DFT results

With a collision-limit estimate on ωB97M(2)//PBE0-D3(BJ), we obtain for the gas-phase reaction Mo(CO)5(NCMe) → Mo(CO)5 + MeCN (NCMe: acetonitrile) (remark: not checked against measurements) an upper limit of log10 k∞ (k∞ in s⁻¹) at 200 °C of 3.7, an upper limit of log10 k∞ (k∞ in s⁻¹) at 300 °C of 6.3 and an upper limit of log10 k∞ (k∞ in s⁻¹) at 400 °C of 8.1.
With a collision-limit estimate on ωB97M(2)//PBE0-D3(BJ), we obtain for the gas-phase reaction ZrCl → Zr + Cl (remark: not checked against measurements; spin-orbit coupling is treated only roughly; a ground state's spin is unsure) an upper limit of log10 k∞ (k∞ in s⁻¹) at 200 °C of -35.3, an upper limit of log10 k∞ (k∞ in s⁻¹) at 300 °C of -26.6 and an upper limit of log10 k∞ (k∞ in s⁻¹) at 400 °C of -20.4.
With a collision-limit estimate on r²SCAN-D4//PBE0-D3(BJ), we obtain for the gas-phase reaction SnMe3(OEt) → SnMe2(OEt) + Me (remark: not checked against measurements) an upper limit of log10 k∞ (k∞ in s⁻¹) at 200 °C of -10.0, an upper limit of log10 k∞ (k∞ in s⁻¹) at 300 °C of -5.1 and an upper limit of log10 k∞ (k∞ in s⁻¹) at 400 °C of -1.6.
Calculations on the gas-phase reaction B(NEt2)3 → B(NEt2)2 + NEt2 with a collision-limit estimate on CCSD(T)//PBE0-D3(BJ) (remark: not checked against measurements) yield an upper limit of log10 k∞ (k∞ in s⁻¹) at 200 °C of -27.9, an upper limit of log10 k∞ (k∞ in s⁻¹) at 300 °C of -19.1 and an upper limit of log10 k∞ (k∞ in s⁻¹) at 400 °C of -13.0.
Calculations on the gas-phase reaction Zn(tBu)2 → Zn(tBu) + tBu with a collision-limit estimate on ωB97M-V//PBE0-D3(BJ) (remark: not checked against measurements) yield an upper limit of log10 k∞ (k∞ in s⁻¹) at 200 °C of -5.3, an upper limit of log10 k∞ (k∞ in s⁻¹) at 300 °C of -0.9 and an upper limit of log10 k∞ (k∞ in s⁻¹) at 400 °C of 2.3.
With a collision-limit estimate on ωB97M-V//PBE0-D3(BJ), we obtain for the gas-phase reaction AlMe2(NMe2) → AlMe2 + NMe2 (remark: not checked against measurements) an upper limit of log10 k∞ (k∞ in s⁻¹) at 200 °C of -25.1, an upper limit of log10 k∞ (k∞ in s⁻¹) at 300 °C of -17.3 and an upper limit of log10 k∞ (k∞ in s⁻¹) at 400 °C of -11.9.
With a collision-limit estimate on ωB97M-V//PBE0-D3(BJ), we obtain for the gas-phase reaction GaCl2(Me-amd) → GaCl(Me-amd) + Cl (Me-amd: N,N'-dimethylacetamidinato) (remark: not checked against measurements) an upper limit of log10 k∞ (k∞ in s⁻¹) at 200 °C of -31.6, an upper limit of log10 k∞ (k∞ in s⁻¹) at 300 °C of -23.1 and an upper limit of log10 k∞ (k∞ in s⁻¹) at 400 °C of -17.1.
With a collision-limit estimate on ωB97M(2)//PBE0-D3(BJ), we obtain for the gas-phase reaction In(MeCp)3 → In(MeCp)2 + MeCp (remark: not checked against measurements; a species has a lower, rearranged form) an upper limit of log10 k∞ (k∞ in s⁻¹) at 200 °C of -2.2, an upper limit of log10 k∞ (k∞ in s⁻¹) at 300 °C of 2.0 and an upper limit of log10 k∞ (k∞ in s⁻¹) at 400 °C of 4.9.
With a collision-limit estimate on PBE0-D3(BJ), we obtain for the gas-phase reaction CuMe → Cu + Me (remark: not checked against measurements) an upper limit of log10 k∞ (k∞ in s⁻¹) at 200 °C of -9.2, an upper limit of log10 k∞ (k∞ in s⁻¹) at 300 °C of -4.8 and an upper limit of log10 k∞ (k∞ in s⁻¹) at 400 °C of -1.7.
Calculations on the gas-phase reaction InH2(CF3) → InH2 + CF3 with a collision-limit estimate on ωB97M(2)//PBE0-D3(BJ) (remark: not checked against measurements) yield an upper limit of log10 k∞ (k∞ in s⁻¹) at 200 °C of -12.4, an upper limit of log10 k∞ (k∞ in s⁻¹) at 300 °C of -7.3 and an upper limit of log10 k∞ (k∞ in s⁻¹) at 400 °C of -3.7.
Calculations on the gas-phase reaction AlMe3(thf) → AlMe3 + THF (thf: tetrahydrofuran) with a collision-limit estimate on CCSD(T)//PBE0-D3(BJ) (remark: not checked against measurements) yield an upper limit of log10 k∞ (k∞ in s⁻¹) at 200 °C of 7.8, an upper limit of log10 k∞ (k∞ in s⁻¹) at 300 °C of 9.6 and an upper limit of log10 k∞ (k∞ in s⁻¹) at 400 °C of 10.8.
With a collision-limit estimate on ωB97M-V//PBE0-D3(BJ), we obtain for the gas-phase reaction MoEt5 → MoEt4 + Et (remark: not checked against measurements) an upper limit of log10 k∞ (k∞ in s⁻¹) at 200 °C of 8.8, an upper limit of log10 k∞ (k∞ in s⁻¹) at 300 °C of 10.9 and an upper limit of log10 k∞ (k∞ in s⁻¹) at 400 °C of 12.3.
Calculations on the gas-phase reaction SBr2 → SBr + Br with a collision-limit estimate on ωB97M-V//PBE0-D3(BJ) (remark: not checked against measurements) yield an upper limit of log10 k∞ (k∞ in s⁻¹) at 200 °C of -5.9, an upper limit of log10 k∞ (k∞ in s⁻¹) at 300 °C of -2.1 and an upper limit of log10 k∞ (k∞ in s⁻¹) at 400 °C of 0.5.
With a collision-limit estimate on CCSD(T)//PBE0-D3(BJ), we obtain for the gas-phase reaction Hf(NMe2)3(StBu) → Hf(NMe2)3 + StBu (remark: not checked against measurements) an upper limit of log10 k∞ (k∞ in s⁻¹) at 200 °C of -24.4, an upper limit of log10 k∞ (k∞ in s⁻¹) at 300 °C of -16.6 and an upper limit of log10 k∞ (k∞ in s⁻¹) at 400 °C of -11.2.
Calculations on the gas-phase reaction Hf(MeCp)Et3 → Hf(MeCp)Et2 + Et with a collision-limit estimate on r²SCAN-D4//PBE0-D3(BJ) (remark: not checked against measurements) yield an upper limit of log10 k∞ (k∞ in s⁻¹) at 200 °C of -10.7, an upper limit of log10 k∞ (k∞ in s⁻¹) at 300 °C of -5.4 and an upper limit of log10 k∞ (k∞ in s⁻¹) at 400 °C of -1.6.
With a collision-limit estimate on r²SCAN-D4//PBE0-D3(BJ), we obtain for the gas-phase reaction Mo(CO)5(PH3) → Mo(CO)5 + PH3 (remark: not checked against measurements) an upper limit of log10 k∞ (k∞ in s⁻¹) at 200 °C of 1.5, an upper limit of log10 k∞ (k∞ in s⁻¹) at 300 °C of 4.2 and an upper limit of log10 k∞ (k∞ in s⁻¹) at 400 °C of 6.0.
Calculations on the gas-phase reaction SiCl2(NH3) → SiCl2 + NH3 with a collision-limit estimate on ωB97M(2)//PBE0-D3(BJ) (remark: not checked against measurements) yield an upper limit of log10 k∞ (k∞ in s⁻¹) at 200 °C of 7.8, an upper limit of log10 k∞ (k∞ in s⁻¹) at 300 °C of 9.4 and an upper limit of log10 k∞ (k∞ in s⁻¹) at 400 °C of 10.5.
With a collision-limit estimate on ωB97M-V//PBE0-D3(BJ), we obtain for the gas-phase reaction InCl(OiPr)2 → In(OiPr)2 + Cl (remark: not checked against measurements) an upper limit of log10 k∞ (k∞ in s⁻¹) at 200 °C of -24.8, an upper limit of log10 k∞ (k∞ in s⁻¹) at 300 °C of -17.5 and an upper limit of log10 k∞ (k∞ in s⁻¹) at 400 °C of -12.4.
Calculations on the gas-phase reaction Te(CF3)Cl → TeCl + CF3 with a collision-limit estimate on CCSD(T)//PBE0-D3(BJ) (remark: not checked against measurements; spin-orbit coupling is treated only roughly) yield an upper limit of log10 k∞ (k∞ in s⁻¹) at 200 °C of -4.2, an upper limit of log10 k∞ (k∞ in s⁻¹) at 300 °C of -0.4 and an upper limit of log10 k∞ (k∞ in s⁻¹) at 400 °C of 2.3.
With a collision-limit estimate on PBE0-D3(BJ), we obtain for the gas-phase reaction TaCl3(OH)2 → TaCl3(OH) + OH (remark: not checked against measurements) an upper limit of log10 k∞ (k∞ in s⁻¹) at 200 °C of -28.3, an upper limit of log10 k∞ (k∞ in s⁻¹) at 300 °C of -20.2 and an upper limit of log10 k∞ (k∞ in s⁻¹) at 400 °C of -14.5.
Calculations on the gas-phase reaction Zr(NHtBu)(NMe2)3 → Zr(NMe2)3 + NHtBu with a collision-limit estimate on CCSD(T)//PBE0-D3(BJ) (remark: not checked against measurements) yield an upper limit of log10 k∞ (k∞ in s⁻¹) at 200 °C of -24.5, an upper limit of log10 k∞ (k∞ in s⁻¹) at 300 °C of -16.7 and an upper limit of log10 k∞ (k∞ in s⁻¹) at 400 °C of -11.2.
With a collision-limit estimate on ωB97M(2)//PBE0-D3(BJ), we obtain for the gas-phase reaction Sn(CF3)Cl3 → SnCl3 + CF3 (remark: not checked against measurements) an upper limit of log10 k∞ (k∞ in s⁻¹) at 200 °C of -7.4, an upper limit of log10 k∞ (k∞ in s⁻¹) at 300 °C of -2.8 and an upper limit of log10 k∞ (k∞ in s⁻¹) at 400 °C of 0.5.
With a collision-limit estimate on ωB97M-V//PBE0-D3(BJ), we obtain for the gas-phase reaction AlCl(NH2)2 → Al(NH2)2 + Cl (remark: not checked against measurements) an upper limit of log10 k∞ (k∞ in s⁻¹) at 200 °C of -40.6, an upper limit of log10 k∞ (k∞ in s⁻¹) at 300 °C of -30.6 and an upper limit of log10 k∞ (k∞ in s⁻¹) at 400 °C of -23.5.
Calculations on the gas-phase reaction MoCl(NH2)4 → MoCl(NH2)3 + NH2 with a collision-limit estimate on CCSD(T)//PBE0-D3(BJ) (remark: not checked against measurements; a ground state's spin is unsure) yield an upper limit of log10 k∞ (k∞ in s⁻¹) at 200 °C of -10.6, an upper limit of log10 k∞ (k∞ in s⁻¹) at 300 °C of -5.5 and an upper limit of log10 k∞ (k∞ in s⁻¹) at 400 °C of -1.9.